Computed values

zinc-blende Si$_{0.5}$Ge$_{0.5}$, interstitial vanadium atom, ordered compound, not a random alloy, M$_{tot}$(q = +1) = 4 μB, M$_{tot}$(q = 0) = 3 μB, q = 0 in a local, not global, energy minimum / r²SCAN (remark: a lower electronic state was found; this method missed its lab check) / transition level above valence band (+1/0) 0.75 eV / transition level below conduction band (+1/0) 0.02 eV